Formula & Case & Functional & Remark & Final-state (FS) bond length of the new H–O bond [angstrom] & Final-state (FS) bond length of the new Mo–H bond [angstrom] \\
\hline
methylated amorphous SiO2 (a model of SiOCH), with 2.8 Si-CH3 and 1.4 OH per nm², carrying the product of O-H* + MoO2Br2 → O-MoO2Br* + HBr & reaction MoO2Br* + H2 → MoHOBr(OH)*, 1.45 nm² cell & r2SCAN+rVV10 & one patch of a glass that a learned potential made; the slab may have a lower form & 0.96 & 1.69 \\